PBEsol run on ZrNb2Al in P4/mmm (remark: doubtful) finished: mean Fermi velocity = 3.408 10⁵ m/s
PBEsol run on K2HgBr3Cl in Cm finished: volume = 31.9 Å³ per atom